Compound & Space group & System & Method & Remark & Result & experiment \\
\hline
HfZrAg & I4mm & (110) surface, 9.0 Å film & r2SCAN+SOC & doubtful: it includes the strain energy of another functional's geometry & surface energy 1.94 J/m^2 & - \\
Sn$_{7}$Si$_{5}$ & Cm & - & r2SCAN & - & incompressibility 50 GPa & - \\
CsRbMg2Bi2 & P4mm & neutral Rb-on-Cs antisite, 48-atom cell, from the pure elements & r2SCAN+D4 & doubtful: it includes the strain energy of another functional's geometry & formation energy 0.06 eV & - \\
InRuLa$_{3}$ & R3c & - & r2SCAN & - & a-axis lattice constant 8.211 Å; c 15.66 Å & - \\
Co$_{2}$TiSe$_{3}$ & P2$_{1}$/m & two-dimensional (2D) nanosheet, 1-layer & HSE06 & doubtful: it includes the strain energy of another functional's geometry & formation enthalpy -0.81 eV atom⁻¹ & - \\
Ta2W4Mo & Cm & (010) surface, 4.5 Å film & HSE06 & - & density of states within about 0.2 eV of the Fermi energy 0.787 states/eV per atom & - \\
In$_{2}$Te$_{3}$ & P1 & two-dimensional (2D) nanosheet, 2 layers thick & HSE06+D3(BJ) & doubtful & VBM depth below vacuum 5.71 eV & - \\
Cd2Zn3SSe4 & C2 & - & HSE06 & - & calculated widest gap in the density of states around E$_{F}$ 2.042 eV; calculated energy separation between the highest filled and lowest empty states 2.042 eV & - \\
Ta$_{4}$Zr$_{2}$C$_{5}$Si & Pm & V$_{C}^{0}$ (site 4 of 5), 24-atom supercell & AM05 & - & density of states within about 0.4 eV of the Fermi energy 0.348 states/eV per atom & - \\
BiSc$_{2}$Se & R$\bar{3}$m & Ti$_{Sc}$, on 1 of 14 sublattice sites & r2SCAN & - & energy of substitution 1.52 eV & - \\
Nb$_{5}$Ta$_{7}$Li$_{4}$O$_{32}$ & P1 & - & PBEsol & - & Hill shear modulus 63.01 GPa; Young's modulus E in the Hill approximation 158.9 GPa; largest normal-mode wavenumber at the simulation cell's Brillouin-zone center 905.0 cm^-1; ΔH$_{mix}$ relative to LiNb$_{3}$O$_{8}$ (P21/c) and LiTa$_{3}$O$_{8}$ (P21/c) -0.592 meV per atom; Hill-averaged Poisson ratio 0.261; aggregate compressional wave velocity V$_{P}$ 5.313 km/s & - \\
Ag$_{2}$GeSSe$_{2}$ & Cmc2$_{1}$ & (100) slab, film thickness 18.2 Å & HISS & doubtful: this k-mesh is coarse for a metal & VBM depth below vacuum 6.26 eV & - \\
CuLi$_{4}$NBr$_{2}$ & Immm & (100) slab, film thickness 5.5 Å & PET-OMAD-S (machine-learned potential) & - & surface energy 0.85 J/m^2 & - \\
PdCa$_{3}$Ba & Pm$\bar{3}$m & Cd$_{Pd}$, on 1 of 8 sublattice sites & r2SCAN-L & doubtful: it includes the strain energy of another functional's geometry & energy of substitution 1.22 eV & - \\
CdO & Fm$\bar{3}$m & - & r2SCAN-L & - & density of states within about 0.4 eV of the Fermi energy 0.287 states/eV per atom & - \\
Pd$_{4}$InSb$_{3}$ & Imm2 & (100) slab, film thickness 8.1 Å & PET-MAD-S 1.6 (machine-learned potential) & - & surface energy 0.88 J/m^2 & - \\
ordered ZnSe$_{0.75}$Te$_{0.25}$ & Pmm2 & Sb$_{Te}$, on 1 of 4 sublattice sites & r2SCAN+D3(BJ) & doubtful: the moment doesn't fit the electron count, so bands are partly filled on this k-mesh & net magnetic moment of the simulation cell (spin only) 0.778 μ_B; largest atomic spin magnetic moment 0.173 μ_B & - \\
RbGeVCl$_{6}$ & P312 & - & r2SCAN & - & magnetic moment 0.22 Bohr magnetons per atom & - \\
MgPSe3 & - & Bi substituting for Se in a sheet, 1 in 24 & HISS & - & calculated widest gap in the density of states around E$_{F}$ 1.503 eV; calculated energy separation between the highest filled and lowest empty states 1.503 eV; net magnetic moment of the simulation cell (spin only) 1 μ_B; largest atomic spin magnetic moment 0.283 μ_B & - \\
Ga$_{2}$Ti$_{2}$Hf & P4/mbm & (100) slab, film thickness 14.4 Å & HISS & - & WF 4.11 eV & - \\
AlNiPdTi & F$\bar{4}$3m & - & PBEsol & - & density of states within about 0.4 eV of the Fermi energy 0.774 states/eV per atom & - \\
CrV$_{2}$Ti & P4/mmm & neutral vanadium-on-Cr antisite, 32-atom cell, μ$_{i}$ = μ$_{i}$(pure element) & PET-OMat-S (machine-learned potential) & - & formation energy 0.20 eV & - \\
CrSrBaO$_{4}$ & P2$_{1}$/m & (010) slab, film thickness 5.8 Å & HISS & - & VBM depth below vacuum 5.51 eV & - \\
rock-salt InAs & Fm$\bar{3}$m & - & r2SCAN & - & formation enthalpy -0.16 eV atom⁻¹ & InAs (F-43m): formation enthalpy = -57.8 kJ/mol \\